- the reaction Me-amd* + H2O* → HMe-amd* + OH* on Cu(111), HMe-amd: N,N'-dimethylacetamidine, Me-amd: N,N'-dimethylacetamidinate: r²SCAN+rVV10//rev-vdW-DF2 (remark: not checked against measurements) reaction energy (each species adsorbed separately) -0.09 eV
- Si–Si cleavage step in silicon wet etching by aqueous HF₂⁻ with NH₄⁺ (cluster model SiH(SiH₃)₂-SiH₃), reactants plus 3 explicit H2O, preformed etchant complex conc. 1 M, associative mechanism: LC-ωPBE-D3(BJ)/SMD//B3LYP-D4 (remark: this method missed its lab check) Gibbs energy of the reactant complex relative to the separated reactants (25 °C) 25.8 kJ/mol, Gibbs energy of the first transition state relative to the separated reactants (Si-F forms, 25 °C) 90.9 kJ/mol, Gibbs energy of the intermediate relative to the separated reactants (adduct, 25 °C) 77.9 kJ/mol, Gibbs energy of the second transition state relative to the separated reactants (Si-Si breaks and 2 H transfers, 25 °C) 134.2 kJ/mol, Gibbs energy of the product complex relative to the separated reactants (25 °C) -28.7 kJ/mol